Calculated properties

[PET-MAD-S 1.6 (machine-learned potential)] Sc₃As₂S [Immm], at 10 GPa: wavenumber of the lowest-lying optical phonon at the Brillouin zone centre (negative if imaginary) = 100.5 cm^-1
[hybrid DFT (HSE06)] GaSiSb [P3̄m1]: wavenumber of the lowest-lying optical phonon at the Brillouin zone centre (negative if imaginary) = 45.24 cm^-1
[SevenNet-l3i5 (machine-learned potential)] SnInAuCu₃ [P3m1]: wavenumber of the lowest-lying optical phonon at the Brillouin zone centre (negative if imaginary) = 10.83 cm^-1
[DFT (r2SCAN)] Ba2LaBiO6 [C2/m], -3% uniaxial strain along [010]: wavenumber of the lowest-lying optical phonon at the Brillouin zone centre (negative if imaginary) = 35.34 cm^-1
[DFT (LDA)] OsO₄ (osmium tetraoxide) [I4̄2m], at 8 GPa: wavenumber of the lowest-lying optical phonon at the Brillouin zone centre (negative if imaginary) = 198.3 cm^-1
[DFT (PBEsol)] SnHgAg₂S₂Te₂ [Fmm2]: wavenumber of the lowest-lying optical phonon at the Brillouin zone centre (negative if imaginary) = 14.02 cm^-1
[vdW-DF-C09] 1T-tantalum(IV) telluride [P3̄m1]: wavenumber of the lowest-lying optical phonon at the Brillouin zone centre (negative if imaginary) = 115.0 cm^-1
[MACE-MPA-0 (machine-learned potential)] ZnGa₂Se₄ (zinc selenogallate) [P4̄2m]: wavenumber of the lowest-lying optical phonon at the Brillouin zone centre (negative if imaginary) = 68.81 cm^-1